When MnP-type nickel monosilicide (0 0 1) (film thickness 11.0 Å) is calculated with DFT-PBE, the average DOS within approximately ±0.2 eV of the Fermi level is 0.379 states/eV per atom.
When L12 TiPd₃ (1 1 1) [Pm3̄m] (film thickness 6.7 Å) is calculated with WC, the average DOS within approximately ±0.2 eV of the Fermi level is 0.480 states/eV per atom.
When a film with its surfaces parallel to the (111) planes of chromium (approximately 7 Å thick) is calculated with DFT-r2SCAN, the average DOS within approximately ±0.2 eV of the Fermi level is 0.840 states/eV per atom.
We ran MS2 on FeMn [Pm-3m] (remark: doubtful: the cells may differ in a second way, such as a distortion that only some of them made, so their differences needn't come from the stated change) and found that its average DOS within approximately ±0.2 eV of the Fermi level is 1.806 states/eV per atom.
We ran DFT-PBEsol on the (0001) surface of InCu3O2 [R-3m] (16.2 Å film) and found that its average DOS within approximately ±0.2 eV of the Fermi level is 0.051 states/eV per atom.
When a sheet of MoVS4 [Pmma] (1 layer) is calculated with DFT-r2SCAN, the average DOS within approximately ±0.2 eV of the Fermi level is 0.486 states/eV per atom.
We ran DFT-PBEsol on titanium nitride (0 0 1) (film thickness 12.6 Å) and found that its average DOS within approximately ±0.2 eV of the Fermi level is 0.345 states/eV per atom.
We ran DFT-PBE on Au4Cu [C2/m] and found that its average DOS within approximately ±0.2 eV of the Fermi level is 0.285 states/eV per atom.
We ran DFT-PBEsol on Mn₂ZnAl (1 1 0) [P4/mmm] (film thickness 5.8 Å) and found that its average DOS within approximately ±0.2 eV of the Fermi level is 0.815 states/eV per atom, its spin polarisation in the vicinity of the Fermi level is -32.44 % and its max. atomic spin moment m_s is 3.093 μB.
We ran DFT-PBEsol on the (1 0 0) face of murashkoite (iron monophosphide) (film thickness 7.6 Å) (remark: not the ground state) and found that its average DOS within approximately ±0.2 eV of the Fermi level is 0.787 states/eV per atom, its spin polarisation in the vicinity of the Fermi level is -20.20 % and its max. atomic spin moment m_s is 1.097 μB.
When a (100) film of NbMo (about 8 Å thick, with Ta for the outermost Mo) is calculated with RPBE (remark: doubtful), the average DOS within approximately ±0.2 eV of the Fermi level is 1.031 states/eV per atom.
When dhcp palladium [P6₃/mmc] is calculated with rSCAN, the average DOS within approximately ±0.2 eV of the Fermi level is 2.017 states/eV per atom and the average Fermi velocity is 2.456 10⁵ m/s.
We ran DFT-r2SCAN on C40 VSi2 [P6422] and found that its average DOS within approximately ±0.2 eV of the Fermi level is 0.549 states/eV per atom.
We ran DFT-PBE on a (001) film of MnTe2 (about 8 Å thick, with Cr for the outermost Mn) and found that its average DOS within approximately ±0.2 eV of the Fermi level is 0.531 states/eV per atom, its spin polarisation in the vicinity of the Fermi level is 72.07 % and its max. atomic spin moment m_s is 3.098 μB.
When InGaNAs [P3m1] is calculated with DFT-r2SCAN, the average DOS within approximately ±0.2 eV of the Fermi level is 0.081 states/eV per atom.
We ran DFT-PBE on TiSTe [P3m1] and found that its average DOS within approximately ±0.2 eV of the Fermi level is 0.414 states/eV per atom and its average Fermi velocity is 3.343 10⁵ m/s.
We ran DFT-PBE on the (100) surface of AgCuAl2 [Imm2] (4.4 Å film) and found that its average DOS within approximately ±0.2 eV of the Fermi level is 0.508 states/eV per atom.
When a film with its surfaces parallel to the (100) planes of iridium oxide (~11 Å thick, outermost O replaced by S) is calculated with DFT-PBEsol, the average DOS within approximately ±0.2 eV of the Fermi level is 0.611 states/eV per atom.
We ran DFT-PBEsol on the (100) surface of HfNiSi2 [Pmn21] (5.8 Å film) and found that its average DOS within approximately ±0.2 eV of the Fermi level is 0.605 states/eV per atom.
When the (0001) surface of corundum V2O3 [R-3c] (9.5 Å film) is calculated with RPBE, the average DOS within approximately ±0.2 eV of the Fermi level is 0.488 states/eV per atom, the spin polarisation in the vicinity of the Fermi level is 73.32 % and the max. atomic spin moment m_s is 1.799 μB.
We ran DFT-PBE on H-phase Ti₂AlN (112̄0) (film thickness 7.5 Å) and found that its average DOS within approximately ±0.2 eV of the Fermi level is 0.662 states/eV per atom.
We ran DFT-PBEsol on B2 cobalt aluminide (1 1 0) [Pm3̄m] (film thickness 22.2 Å) and found that its average DOS within approximately ±0.2 eV of the Fermi level is 0.481 states/eV per atom.
When FeCo₅ [P2/m] is calculated with DFT-PBEsol, the average DOS within approximately ±0.2 eV of the Fermi level is 0.987 states/eV per atom, the spin polarisation in the vicinity of the Fermi level is -69.10 % and the max. atomic spin moment m_s is 2.500 μB.
We ran DFT-r2SCAN on Hf₂Au (0 0 1) [I4/mmm] (film thickness 5.8 Å) and found that its average DOS within approximately ±0.2 eV of the Fermi level is 1.889 states/eV per atom.